DFT results

| Compound | Space group | Theory | Result |
|---|---|---|---|
| Fe3Rh | Fm-3m, no. 225 | r2SCAN | density 8.92 g/cm³; energy above competing phases 23 meV/atom; cohesive energy 5.00 eV/atom; states at Fermi level 0.28 per eV per atom |
| Y2GeTe4 | Cm, no. 8 | r2SCAN+rVV10 | density 5.55 g/cm³; energy above competing phases 23 meV/atom; cohesive energy 4.45 eV/atom |
| Fe4Co8Al3P | Pm-3m | r2SCAN | density 7.45 g/cm³; energy above competing phases 3 meV/atom; cohesive energy 4.80 eV/atom; states at Fermi level 0.17 per eV per atom |
| BaCaPtAs2 | P63mc | r2SCAN | density 6.70 g/cm³; energy above competing phases 129 meV/atom; cohesive energy 4.19 eV/atom; states at Fermi level 0.54 per eV per atom |
| BiCdO2Br | I4mm, no. 107 | r2SCAN+rVV10 | density 7.68 g/cm³; energy above competing phases 45 meV/atom; cohesive energy 3.48 eV/atom |
| Ta4Si3 | I4/mcm, no. 140 | r2SCAN | density 12.32 g/cm³; energy above competing phases 66 meV/atom; cohesive energy 7.11 eV/atom; states at Fermi level 0.39 per eV per atom |
| Ba3Nb2Mo2O12 | I41/amd, no. 141 | r2SCAN | density 6.25 g/cm³; cohesive energy 6.23 eV/atom |
| K3Ta2TcO8F | Cmmm | r2SCAN | density 6.27 g/cm³; energy above competing phases 26 meV/atom; cohesive energy 5.87 eV/atom |
| SrCaSc2O5 | C2/m, no. 12 | r2SCAN | density 4.26 g/cm³; energy above competing phases 44 meV/atom; cohesive energy 6.41 eV/atom |
| Ba2NiAlN3 | P21/c, no. 14 | r2SCAN | density 5.20 g/cm³; energy above competing phases 35 meV/atom; cohesive energy 4.69 eV/atom |
| PtSi2P4 | Pna21, no. 33 | r2SCAN+rVV10 | density 5.57 g/cm³; energy above competing phases 29 meV/atom; cohesive energy 4.69 eV/atom |
| Ti2MnAl | F-43m | r2SCAN | density 4.69 g/cm³; energy above competing phases -71 meV/atom; cohesive energy 4.42 eV/atom; states at Fermi level 0.05 per eV per atom |